Computed values

With r2SCAN+U+rVV10, we obtain for RbCrVI6 (space group No. 149) an average Bader charge of Rb of 0.84 e, an average Bader charge of Cr of 1.27 e, an average Bader charge of V of 1.24 e and an average Bader charge of I of -0.56 e. With r2SCAN+rVV10, we obtain for Cs3Ag2Br6 (space group No. 139) an average Bader charge of Cs of 0.85 e, an average Bader charge of Ag of 0.57 e and an average Bader charge of Br of -0.61 e. Calculations on SrLa2Ag6 (space group No. 191) with r2SCAN yield an average Bader charge of Sr of 1.37 e, an average Bader charge of La of 1.49 e and an average Bader charge of Ag of -0.73 e. With r2SCAN+rVV10, we obtain for C9H7NaO7 (space group No. 2) an average Bader charge of Na of 0.90 e, an average Bader charge of H of 0.41 e, an average Bader charge of C of 0.56 e and an average Bader charge of O of -1.26 e. With r2SCAN+rVV10, we obtain for HgSn2Br4 (space group No. 9) an average Bader charge of Hg of 0.10 e, an average Bader charge of Sn of 1.15 e and an average Bader charge of Br of -0.60 e. Calculations on TiCuSb (space group I4/mmm) with r2SCAN yield an average Bader charge of Ti of 1.26 e, an average Bader charge of Cu of -0.24 e and an average Bader charge of Sb of -1.03 e. Calculations on Tl2ScGaI6 (space group No. 146) with r2SCAN+rVV10 yield an average Bader charge of Tl of 0.64 e, an average Bader charge of Sc of 1.79 e, an average Bader charge of Ga of 0.58 e and an average Bader charge of I of -0.61 e. With r2SCAN, we obtain for BaRhCuSb2 (space group No. 129) an average Bader charge of Ba of 1.27 e, an average Bader charge of Rh of -0.77 e, an average Bader charge of Cu of -0.06 e and an average Bader charge of Sb of -0.22 e. With r2SCAN, we obtain for Cr2FeRh9 (space group No. 123) an average Bader charge of Cr of 1.03 e, an average Bader charge of Fe of 0.77 e and an average Bader charge of Rh of -0.31 e. With r2SCAN, we obtain for Mg3Rh2Pd (space group No. 65) an average Bader charge of Mg of 1.58 e, an average Bader charge of Rh of -1.67 e and an average Bader charge of Pd of -1.42 e. Calculations on C18H22CuN4O8S2 (space group No. 2) with r2SCAN+rVV10 yield an average Bader charge of N of -1.15 e, an average Bader charge of H of 0.21 e, an average Bader charge of Cu of 1.04 e, an average Bader charge of C of 0.16 e, an average Bader charge of O of -1.35 e and an average Bader charge of S of 3.40 e. With r2SCAN, we obtain for NbPt3Al2 (space group No. 123) an average Bader charge of Nb of 1.08 e, an average Bader charge of Pt of -1.79 e and an average Bader charge of Al of 2.14 e. With r2SCAN+U+rVV10, we obtain for BiCrI6 (space group No. 5) an average Bader charge of Bi of 1.18 e, an average Bader charge of Cr of 1.26 e and an average Bader charge of I of -0.41 e. Calculations on Na2Hf(BO3)2 (space group No. 148) with r2SCAN yield an average Bader charge of Na of 0.89 e, an average Bader charge of Hf of 2.78 e, an average Bader charge of B of 2.42 e and an average Bader charge of O of -1.57 e. Calculations on Ba3FeO5 (space group No. 62) with r2SCAN+U yield an average Bader charge of Ba of 1.55 e, an average Bader charge of Fe of 1.73 e and an average Bader charge of O of -1.27 e. Calculations on Li2TlF5 (space group No. 63) with r2SCAN yield an average Bader charge of Li of 0.92 e, an average Bader charge of Tl of 1.94 e and an average Bader charge of F of -0.76 e.